Calculated properties

HSE06 ΔSCF on r2SCAN+rVV10 geometries predicts that a surface O atom (bonded to 3 Hf, and to Hf of the adsorbate; 1.3 Å below the adsorbate-free surface's top heavy atom) beside the adsorbed product of the step Hf(NMe2)3* → Hf(NMe2)2* + NMe2* (earlier: Hf(NMe2)4 dissociates at its bond to NMe2) on clean monoclinic HfO2(-111) slab (surface concentration Γ = 0.76 nm⁻²) (remark: its lab check passed, but had no case like this; the product may have lower forms) has a binding energy E_b of the oxygen 1s level with respect to the vacuum level of the surface without adsorbates (calibrated to one measured line) of 535.14 eV and a binding energy offset of the oxygen 1s photoemission peak from the substrate's own peak of -0.34 eV.
PBEsol ΔSCF on r2SCAN+rVV10 geometries predicts that a surface O atom (bonded to Si; accepting an H bond from O; 3.5 Å below the adsorbate-free surface's top heavy atom) beside reacted 1,3-dimethylimidazol-2-ylidene (turned into C5H9N2 (with H from the slab, with no bond to the surface)) on amorphous SiO2 surface with OSiMe3 and OH densities of 2.1 and 2.1 nm⁻², respectively (surface concentration Γ = 0.69 nm⁻²) (remark: its lab check passed, but had no case like this; one small patch, and a learned potential made the glass; the surface is metastable, as it has a lower form; other products may be lower) has a binding energy E_b of the oxygen 1s level with respect to the vacuum level of the surface without adsorbates (calibrated to one measured line) of 534.85 eV and a binding energy offset of the oxygen 1s photoemission peak from the substrate's own peak of -2.69 eV.
PBEsol ΔSCF on r2SCAN+rVV10 geometries predicts that a surface O atom (bonded to H and 3 Al; donating an H bond to O; 1.4 Å below the adsorbate-free surface's top heavy atom) beside reacted acetylacetone (enol) (split into C5H7O2 (on Al) and H (on O)) on hydroxylated α-Al2O3(1-102) surface with 4.1 terminal and 4.1 bridging OH groups per nm² (surface concentration Γ = 0.82 nm⁻²) (remark: other products may be lower) has a binding energy E_b of the oxygen 1s level with respect to the vacuum level of the surface without adsorbates (calibrated to one measured line) of 537.11 eV and a binding energy offset of the oxygen 1s photoemission peak from the substrate's own peak of 1.24 eV.